- intermetallic SrTiIrGa (#216): GGA-PBEsol lowest optical phonon at the zone centre (negative if imaginary) 119.2 cm⁻¹, birefringence (extraordinary less ordinary index) 0.000